SnZr2CGe2 (space group I-4m2, no. 119), -3% (001) biaxial strain
functional: DFT (r2SCAN)
lattice strain Δd/d_0 of the (001) planes: 4.552 %

ordered Cd0.5Hg0.5Te (space group P3m1, no. 156), 2 GPa
functional: PW91
wavenumber of the lowest-lying optical phonon at the Brillouin zone centre (negative if imaginary): 18.70 cm⁻¹